Calculations on Cl at a vacancy of Nb near Nb on Al's site in AlNb3 in Pm-3n with RPBE (remark: not checked against measurements; the lattice has imaginary phonons in one or more functionals; may not be converged with the cell's size; may depend on the cell's size) yield a formation-energy difference from Cl_Al of -0.73 eV.